Computed values

Formula	System	Method	Remark	Effective charge of a metal atom over its polar displacement [e]
an SnS-type monolayer of SnGeSSe (Ge and S above, Sn and Se below)	relaxed from a polar start	PBEsol	not checked against measurements	4.5